Within r2SCAN+rVV10, monolayer MoS2, after replacing 2.9 S per nm² by O (1.40 nm² cell) (remark: from a provisional projection) is found to have a ⟨ICOHP⟩ of intact Mo–S back bonds, before modification, surface Mo sites taking up 1 added O of -3.46 eV and a bond-averaged ICOHP for intact back bonds from surface Mo with 1 added O to neighboring S, after modification of -3.44 eV.